Calculated properties

According to harmonic transition-state theory on RPBE//rev-vdW-DF2, the reaction Ni(Me-amd)2* + H* → Ni(Me-amd)* + HMe-amd* on Ni/Si-terminated NiSi(010) (axes b < a < c) (HMe-amd: N,N'-dimethylacetamidine, Me-amd: N,N'-dimethylacetamidinate) (remark: the surface itself rearranges; may include a sideways shift of the top layer, which this method favours; only an estimate, as no saddle converged) has a log10 of the forward rate constant in site⁻¹ s⁻¹ at 200 °C and unit coverages of 5.1, a log10 of the forward rate constant in site⁻¹ s⁻¹ at 300 °C and unit coverages of 6.6 and a log10 of the forward rate constant in site⁻¹ s⁻¹ at 400 °C and unit coverages of 7.6.

At the r2SCAN meta-GGA level, an O atom (bonded to 1 In, 1 Ga and 1 Zn; to 1 In, 2 Ga and 1 Zn without the defect; 2.70 Å from the defect) at an O vacancy (charge 0; the missing O was bonded to 1 In and 2 Zn; nearest metals Zn at 1.6 Å, Zn at 1.7 Å, In at 1.8 Å, Zn at 2.8 Å and In at 3.0 Å) in amorphous In-Ga-Zn-O (In:Ga:Zn = 1:1:4) (remark: such values missed their lab check; a learned potential made the glass) shows a ¹⁷O quadrupolar coupling constant C_Q of 4.19 MHz and an EFG asymmetry parameter η of 0.76.

At the r2SCAN meta-GGA level, a Ga atom (bonded to 5 O; 3.42 Å from the defect) at an O vacancy (charge 0; the missing O was bonded to 3 Ga; nearest metals Ga at 1.6 Å, Ga at 1.7 Å, Ga at 1.8 Å, Ga at 3.2 Å and Ga at 3.4 Å) in amorphous Ga2O3 (remark: not checked against measurements; a learned potential made the glass; with the core hole its sign may differ) shows an initial-state contribution to the Ga 1s binding energy shift from the average over Ga atoms in the defect-free film of -0.41 eV and an initial-state Ga 1s core-level binding energy shift relative to the same atom in the defect-free structure of -0.02 eV.

At the ωB97X-D3(BJ) level, the transition state of the gas-phase silylation SiH(N(CH3)2)3 + Si2H6 → CH3N(CH3)SiH(SiH3)N(CH3)CH3 + SiH3N(CH3)2 (via the spin-singlet route) shows a forming Si–N bond length of 1.88 Å and a Mayer bond order (MBO) of the Si–N bond being formed of 0.70.

At the r²SCAN on PBEsol geometries level, randomly placed Ni atoms on Mo sites in Mo (Im-3m) (12.0 per 100 lattice sites) shows an approximate percentage of the projected density of states at EF on Mo atoms of 80 % and an approximate percentage of the projected density of states at EF on Ni atoms of 20 %.

According to r²SCAN ΔSCF on r²SCAN+rVV10 geometries, an N atom (in a molecule with no bond to the surface; bonded to H, N and C) of intact adsorbed benzotriazole on OH/H-terminated Si(100)-(2×1) (one of each per dimer, all OH on the same side of the dimer row) (θ = 0.85 nm⁻²) (remark: not checked against measurements; the surface is metastable, as it has a lower form) has an initial-state part of the N 1s shift (relative to N bonded to H, C and N in gaseous benzotriazole) of 0.83 eV.

According to HSE06 on r²SCAN geometries, an O atom (bonded to 1 Ga and 3 Zn; 2.93 Å from the defect) at an O vacancy with one H 3.7 Å away (charge -1; as H on metal; the missing O was bonded to 1 Ga and 3 Zn; the metals nearest to the vacant site are Ga at 1.3 Å, Ga at 1.7 Å, Zn at 2.3 Å, Zn at 3.3 Å and Zn at 3.4 Å) in amorphous In-Ga-Zn-O (In:Ga:Zn = 1:3:6) (remark: such values missed their lab check; a learned potential made the glass; metals trap two of the electrons, and in HSE06 such forms are almost never as stable as charge +1) has a ¹⁷O quadrupolar coupling constant C_Q of -2.66 MHz.

At the r2SCAN meta-GGA level, bcc W symmetric tilt Σ9 (114)/[1-10] GB with Al solute (solute swapped for a W atom 2.0 Å from the plane of the boundary, one per 0.85 nm² of boundary area) (remark: this method missed its lab check) shows an impurity segregation energy with respect to the substitutional position in bulk W (negative = attractive) of -0.14 eV.

At the HISS level, amorphous InGaZnO4 (quenching rate = 270 K/ps) with one O atom replaced by F (in place of an O atom that was bonded to two Zn (1.87, 1.98 Å) and two In (2.08, 2.22 Å)) (remark: a learned potential made the glass; not checked against measurements; one site in one model) shows a Fermi level, counted upwards from the conduction band minimum, at which the ion takes two electrons and parts into a neutral O vacancy and a distant ion (charge +1) of 0.50 eV.

According to r²SCAN on HSE06 geometries, a silicon–beryllium defect pair (Si_B–Be_B) in h-boron nitride (P63/mmc) (at the measured lattice, charge +1, spin 1/2, about C1 symmetry, nucleus: Be with 3 N at 1.55 to 1.58 Å, part of the defect, 1.58 Å from the atom with the most spin) has a ⁹Be isotropic hyperfine interaction constant a of 3.40 MHz, a dipolar hyperfine coupling constant T of ⁹Be (A∥ = a_iso + 2T) of -0.79 MHz, a beryllium-9 nuclear quadrupole coupling constant (NQCC) of 2.28 MHz and an atomic spin population (Voronoi partitioning) of -0.004 electrons.

At the r²SCAN on r²SCAN+rVV10 geometries level, an O atom (in OH; bonded to H, and to Ga of the surface) of reacted H2O (split into OH (on Ga) and H (on N)) on bare GaN (10-10) substrate (θ = 1.01 nm⁻²) (remark: other products may be lower) shows a ground-state q_Bader(O) of -1.29 e, a Bader atomic charge q(O) in the core-hole final state, hole charge counted of -0.79 e and a Bader electrons gained by the adsorbate upon core-hole creation (overestimates the charge transfer) of 0.29.

According to r²SCAN+rVV10, V_O + F near the interface of amorphous SiO2 on single-layer MoS2 (z = 1.8 Å into amorphous SiO2, with z = 0 at interface 1) (remark: one site in one model; includes a wider rearrangement of the stack; not checked against measurements) has a binding energy (positive if bound) relative to interstitial F 6.9 Å into the amorphous SiO2 (Fermi level at the VBM of monolayer MoS2) of 4.08 eV, a binding energy (positive if bound) relative to interstitial F 6.9 Å into the amorphous SiO2 (Fermi level at mid-gap of monolayer MoS2) of 2.83 eV and a binding energy (positive if bound) relative to interstitial F 6.9 Å into the amorphous SiO2 (Fermi level at the CBM of monolayer MoS2) of 1.46 eV.

According to r²SCAN+rVV10, the band of the O-H stretch of hydrogen-bonded OH bonded to Si (the higher in wavenumber of 2 such; one mode per cell) at the reacting site after the step Hf-O-H* + AlMe3 → Hf-O-AlMe2* + CH4 (earlier: HfCl4 binds at O-H and loses Cl as HCl, then H2O replaces the grafted group's Cl with OH, releasing HCl (three times)) on OH-terminated α-cristobalite SiO2(101) with 4.9 single Si-OH groups per nm² (computational cell 1.6 nm² in area) (remark: the product may have lower forms) has a mean bond length ⟨r⟩ of the stretching bonds of 0.974 Å, a longitudinal Cartesian force constant between the bonded atoms of 43.5 eV/Å² and a hydrogen-bonding distance r(H···O) of 1.94 Å.

At the rev-vdW-DF2 level, adsorbed SiH3CH3 on the Si-terminated tetragonal-phase MoSi2(112) slab with a preadsorbed C6H6 coverage of 1.8 nm⁻² (slab area 1.65 × 10⁻¹⁴ cm² per cell) shows a carbon–hydrogen bond length in the adsorbate of 1.10 Å, a carbon–silicon bond length in the adsorbate of 1.88 Å and a largest Si-H bond length inside the adsorbate of 1.50 Å.

According to r²SCAN+rVV10 on rescaled r²SCAN geometries, an argon interstitial defect (Ar_i) in Ni3Si (trinickel silicide) (Pm-3m) (Ar displaces one Si atom and takes its lattice site, in equilibrium with Ar at 1 bar, neglecting compound formation) (remark: not checked against measurements; the lowest interstitial has a host atom off its site, which may take a high barrier to reach; in the undisturbed crystal it would dissolve less, bind to vacancies more strongly and perhaps move faster; the small cell strains the interstitial, raising its energy) has a log10 of the equilibrium concentration of dissolved Ar in atoms per host atom at 100 °C of -166.1, a log10 of the equilibrium concentration of dissolved Ar in atoms per host atom at 400 °C of -94.5 and a log10 of the equilibrium concentration of dissolved Ar in atoms per host atom at 800 °C of -61.3.

According to r²SCAN+rVV10+SOC, Pd_ad on free-standing ML GaS (remark: the same atoms are lower as another defect; such values missed their lab check) has an acceptor ionization energy (0/1-) of 2.45 eV, a (0/1-) level's depth below the conduction band minimum of 0.35 eV and an ε(0/-1) − E_vac of -4.04 eV.

At the optB86b-vdW on r²SCAN geometries level, a zinc dopant on a nickel site (Zn_Ni) in Ni2Si (dinickel silicide) (Pnma) (most favorable crystallographically distinct site, rich conditions limited only by the pure elements or spontaneous vacancies, no other intermetallics or compounds included) (remark: not checked against measurements) shows a defect formation energy of dissolved Zn, Ni-rich chemical potentials, bulk Zn reference of 1.26 eV and a defect formation energy of dissolved Zn, Si-rich chemical potentials, bulk Zn reference of 0.45 eV.

At the r²SCAN+rVV10//rev-vdW-DF2 level, the elementary step chd* → cyclo[CH2CHCHCHCHCH]* + H* on Ru(0001) with coadsorbed F at 11.8 per nm² (1.02 nm² cell, chd: 1,3-cyclohexadiene) (remark: the same calculation in rev-vdW-DF2 missed its lab check on clean surfaces' barriers; the barrier may be too low, as DFT didn't follow the whole path; any barrier to entering the layer is left out) shows a transition-state energy referenced to the vapor-phase reactant of -0.56 eV.

According to PBEsol on rescaled r²SCAN geometries, cleavage along the (100) plane of BeCu (Pm-3m) (cleavage between adjacent Cu and Be planes spaced 1.34 Å apart) (remark: not checked against measurements) has a relaxed work of separation W_sep in the 1×1 surface cell (both surfaces combined) of 4.36 J/m^2, a rigid W_sep (both faces together, unrelaxed) of 4.51 J/m^2 and a maximum traction under rigid separation (estimated at the r2SCAN peak-traction opening) of 25.9 GPa.

According to DD-r²SCAN, an aluminum monovacancy (V_Al) in AlAs (aluminum arsenide) (spin magnetic moments of 2 and 3 μB in charge states +1 and 0, respectively, metastable in charge state +1) (remark: the same atoms are lower as another defect; may be a broken-symmetry spin state; the spin is unsure; such barriers missed their lab check, and real ones can be far lower) has a classical thermal barrier for hole capture from the 1D configuration-coordinate model, starting charge state 0 of 0.00 eV and a nonradiative hole capture barrier in the Marcus approximation, charge state 0 before capture of 0.00 eV.

At the DFT-LDA level, a bilayer of α-In2Se3-type Ga2Te3 (fourfold side up) on α-In2Se3-type Ga2Te3 (fourfold side down) in AbBcA AbCcA stacking (stacking sequence read from the bottom up, capital letters denote anions) (remark: not checked against measurements; rough, as the gap is nearly or fully closed; a layer's own planes slip at some shifts, so it may keep its form only by symmetry) shows an interlayer spacing d (between the facing atomic planes) of 3.956 Å.

At the ωB97M-V/SMD//B3LYP-D4 with no outer waters level, the aqueous conversion of [WO(C2H4NO2)(OH)2(H2O)] (distorted octahedral, doublet, ligand bound by 1 amine N and 1 carboxyl O) to [WO(C2H5NO2)(OH)3] (trigonal bipyramidal, doublet, ligand bound by 1 carboxyl O, protonated at amine N) (balanced by liquid water; ligand, in any protonation state: glycinate) (remark: not checked against measurements) shows a standard free energy change ΔG° at 25 °C of 6.1 kJ/mol.

At the r²SCAN on r²SCAN+rVV10 geometries level, a surface Ti atom (bonded to 5 O, and to N of the adsorbate; 0.8 Å below the adsorbate-free surface's top heavy atom) beside intact adsorbed aniline on bare anatase TiO2(101) (coverage 0.86 per nm²) shows a ground-state q_Bader(Ti) of 2.28 e.

According to rev-vdW-DF2, an ordered monolayer of the amine C8H19N (R-NH2 → RNH2*, R = octyl) on uncoated MgO(100) substrate (packing density 3.79 molecules/nm², 1 per supercell) (remark: not checked against measurements) has a reaction energy per molecule relative to the uncoated surface and gas-phase molecules (negative = favorable) of -1.19 eV and an energy change per unit area on reaction of the gas with the uncoated surface (negative if energy is released) of -4.5 eV/nm².